Calculated properties

formula & space group & case & method & remark & principal component of A(¹⁷O) with the smallest absolute value [MHz] & intermediate-magnitude principal value of the ¹⁷O hyperfine tensor [MHz] & largest-magnitude principal value of the ¹⁷O hyperfine tensor [MHz] & core-polarization contribution to the ¹⁷O isotropic hyperfine coupling constant [MHz] \\
\hline
α-quartz silicon dioxide & - & F$_\text{O}$–P$_\text{Si}$ center, charge -1, spin 1/2, about C1 symmetry, nucleus: O with 2 Si at 1.60 to 1.67 Å, 3.69 Å from the atom with the most spin & DFT-HSE06 & this charge is never the stable one & -17.9 & -18.2 & -33.1 & 3.58 \\
monoclinic hafnium dioxide & P2$_1$/c, #14 & As$_\text{O}$, charge +2, spin 1/2, on the O site with 3 Hf at a mean 2.08 Å, about C1 symmetry, nucleus: O with 3 Hf at 2.03 to 2.14 Å, 2.67 Å from the atom with the most spin & DFT-HSE06 & this charge is never the stable one & -8.54 & -8.70 & -27.8 & 5.12 \\